Simulation summary

elementary step SiCl₃F* → SiCl₂F* + Cl* on the Ni-terminated (100) surface of δ-Ni₂Si (axes b < a < c) / rev-vdW-DF2 (remark: not checked against measurements) / reaction energy (each species adsorbed separately): -1.07 eV
clean Si(001)-(2×1) surface, reaction Sb (second layer) + Si (top layer) → Sb (top layer) + Si (second layer) (direct exchange between the top two layers; the two bonded atoms swap places directly, with no adatom or vacancy to help), 2.36 nm² simulation cell / RPBE//r²SCAN+rVV10 (remark: not checked against measurements; a bare dimer is flat rather than buckled in some state) / reaction energy: -1.13 eV